1. Mg4CdZnO6 in C2/m: hybrid DFT (HSE06) computed direct gap Eg,dir 4.242 eV
2. Ba4ZnAl in P4/mmm: DFT (PBEsol) product of resistivity and electron mean free path along the c direction 57.22 10⁻¹⁶ Ω m², polycrystalline Poisson's ratio ν (Hill average) 0.213, polycrystalline longitudinal sound velocity 2.638 km s⁻¹, transverse sound velocity vt of the polycrystalline aggregate 1.592 km s⁻¹, θD from elastic constants 151.8 K
3. Sc2AuIn in P4/mmm, at 0.5 GPa: HISS computed band-gap energy 0.00 eV
4. MoSTe in R3m: HSE06+D3(BJ) computed direct gap Eg,dir 1.874 eV
5. SrAg2GaSi in I4mm: SevenNet-0 (machine-learned potential) ΔEf -0.32 eV per atom
6. CsIn2 in Imma: DFT (r2SCAN) a-axis length 5.381 angstrom, b-axis lattice constant 9.480 angstrom, cell length c 8.619 angstrom, calculated density 5.477 g/cm3, mean nearest-neighbour distance 3.301 angstrom
7. W2ZnO4 in Fd-3m, -1.5% biaxial strain in the (111) plane: rev-vdW-DF2 mean density of states in a window of roughly ±0.4 eV centred on EF 0.408 states/eV per atom
8. tetragonal diiron boride in I4/mcm: HSEsol computed band-gap energy 0.00 eV; vs measured: band gap 0 eV (a metal, no gap)
9. ordered MgZn0.5Cd0.5TiO4 in Imm2: DFT (PBEsol) compression modulus 155 GPa
10. NiPt in R-3m, +2.25% biaxial strain in the (10-10) plane: PBEsol+SOC magnetization M 0.47 μB per atom; vs measured: unstrained NiPt (disordered, Fm-3m): saturation moment per atom 0.25 μB (disordered, vibrating sample magnetometer)
11. MoCu4 in I4/m: DFT (r2SCAN) calculated density 9.382 g/cm3, mean nearest-neighbour distance 2.488 angstrom, a-axis length 5.653 angstrom, cell length c 3.879 angstrom, mean Cu-site bond distance (CN = 12) 2.599 angstrom
12. RuPtAl2 in Pmmm: optB88-vdW ΔEf -0.90 eV per atom
13. Al7P2As3Sb2 in R3m, +1.5% biaxial strain in the (10-10) plane: DFT (PBEsol) (remark: without LO-TO splitting) maximum zone-center phonon frequency (no LO-TO splitting) 427 cm⁻¹
14. K2PbGeBr6 in R3, at 1.5 GPa: DD-RSH-CAM computed direct gap Eg,dir 2.933 eV
15. TiTaCu in P4/nmm: WC computed band-gap energy 0.00 eV
16. 3R-tantalum diselenide: r2SCAN+rVV10 mean density of states in a window of roughly ±0.4 eV centred on EF 0.628 states/eV per atom